DFT results

## amorphous Si3N4 with 4.3 NH2 and 4.3 NH per nm², carrying the product of N-H* + Ru(C6H6)(chd) → N-Ru(C6H6)(chd·H)*, reaction Ru(C6H6)(chd·H)* + H2 → RuH(C6H6)* + chd·H2, 1.16 nm² cell, gas at 10 Pa
transition-state theory on ωB97M-V//r2SCAN+rVV10 results
remark: not checked against measurements; a lower path may exist; a spin crossing wasn't calculated; its edge-sharing tetrahedra may be unusually reactive; one patch of a glass that a learned potential made; the precursor's own reaction is doubtful; the slab has a lower form; with estimated vibrations
log10[k(250 °C)/s⁻¹] for the adsorbed precursor state reacting: 6.5

## methylated amorphous SiO2 with 2.8 × 10¹⁴ Si-CH3/cm² and 1.4 × 10¹⁴ OH/cm² (SiOCH model), reaction acetone → C3H6O(CH3)* (in which the surface's Si-C bond parts, with what it took from the surface in brackets), 1.45 nm² cell, gas at 10 Pa
transition-state theory on HSE06-D3(BJ)//r2SCAN+rVV10 results
remark: r2SCAN+rVV10 missed its lab check on sticking probabilities; one patch of a glass that a learned potential made; the slab may have a lower form; with estimated vibrations
log10[k(250 °C)/s⁻¹] for the adsorbed precursor state reacting: -18.1

## amorphous HfO2 with 6.7 OH per nm², reaction pyrrole → NC4H4* + H* (by N-H scission), 1.19 nm² cell, gas at 10 Pa
transition-state theory on HSE06-D3(BJ)//r2SCAN+rVV10 results
remark: r2SCAN+rVV10 missed its lab check on sticking probabilities; a higher saddle may lie on the way; an approximate top, which may be no true saddle; one patch of a glass that a learned potential made; with estimated vibrations
log10[k(250 °C)/s⁻¹] for the adsorbed precursor state reacting: 6.5

## Ru (0001), bare, reaction HfCp(NMe2)3 → Hf(C5H5)(NMe2)2* + NMe2* (HfCp(NMe2)3 = (cyclopentadienyl)tris(dimethylamido)hafnium) at a full inhibitor layer of diethyl sulfide (bound by Et2S → C2H5S* + C2H5*; 2.5 per nm²), 1.57 nm² cell, gas at 10 Pa
transition-state theory on optB88-vdW//r2SCAN+rVV10 results
remark: not checked against measurements; from a constrained structure, not a true saddle; the inhibitors move aside, over an unknown barrier; with estimated vibrations
log10[k(250 °C)/s⁻¹] for the adsorbed precursor state reacting: -12.4

## bare W(110), reaction Zr(NMe2)4 → Zr(NMe2)3* + NMe2* (Zr(NMe2)4 = tetrakis(dimethylamido)zirconium) at a full inhibitor layer of acetylacetone (enol) (bound by Hacac → C5H7O2* + ½ H2; 2.7 per nm²), 1.48 nm² cell, gas at 10 Pa
transition-state theory on optB88-vdW//r2SCAN+rVV10 results
remark: not checked against measurements; from a constrained structure, not a true saddle; the inhibitors move aside, over an unknown barrier; with estimated vibrations
log10[k(250 °C)/s⁻¹] for the adsorbed precursor state reacting: -13.4

## amorphous Al2O3 with 7.2 OH per nm², reaction Mo(CO)6 → Mo(CO)5* + CO at a full inhibitor layer of hexanethiol (bound by HexSH + OH* → C6H13S* + H2O; 4.5 per nm²), 1.11 nm² cell, gas at 10 Pa
transition-state theory on optB88-vdW//r2SCAN+rVV10 results
remark: not checked against measurements; from a constrained structure, not a true saddle; one patch of a glass that a learned potential made; the slab has a lower form; with estimated vibrations
log10[k(250 °C)/s⁻¹] for the adsorbed precursor state reacting: -37.3

## bare Si0.5Ge0.5(100), with buckled dimers (p(2×2)), reaction PH2(tBu) → PH2* + tBu* (PH2(tBu) = (tert-butyl)phosphine), 1.22 nm² cell, gas at 10 Pa
transition-state theory on rev-vdW-DF2//r2SCAN+rVV10 results
remark: this method missed its lab check on sticking probabilities; a lower path may exist; one random arrangement of the alloy; with estimated vibrations
log10[k(250 °C)/s⁻¹] for the adsorbed precursor state reacting: -10.6